DFT results

Bi substituting for Se in beta-GaSe (space group P63/mmc) (1 in 16) was studied in optB86b-vdW, where its computed gap between filled and empty levels equals 0.000 eV.

Within GGA-PBEsol, neutral antisite Sn on the Au sublattice in orthorhombic Sn4AuSb3 (space group Pmn21) (32-atom cell, μ_i = μ_i(pure element)) (remark: doubtful: a reported test of magnetic order or of stability may not show what is said of it) is found to have a formation energy of 0.7 eV.

Cr substituting for V in CaV2O6 (space group C2/m) (1 in 6) was studied in HSE (remark: doubtful), where its computed widest gap near the Fermi level equals 3.292 eV.

monoclinic Au2Rb4O (010) (space group C2/m) (d_slab = 10.8 Å) was studied in HISS+SOC, where its computed band gap equals 1.7 eV.

tetragonal Ag2NaAsO4 (100) (space group I-42m) (d_slab = 7.4 Å) was studied in DFT-LDA, where its electron affinity equals 5.6 eV.

monoclinic Ga2In3Mg4 (001) (space group C2/m) (d_slab = 8.9 Å) was studied in r²SCAN, where its work function equals 4.3 eV.

Within HISS, a neutral Mg vacancy defect (site 1 of 4) in trigonal Mg8SrBa3 (space group P3m1) (supercell of 36 atoms) is found to have a density of states within about 0.4 eV of the Fermi level of 0.675 states/eV per atom.

Neutral antisite Ag on the Au sublattice in hexagonal Bi3Ag2Au3 (space group P63/mcm) (32-atom cell, μ_i = μ_i(pure element)) was studied in MACE-MPA-0 (machine-learned potential), where its formation energy equals 0.2 eV.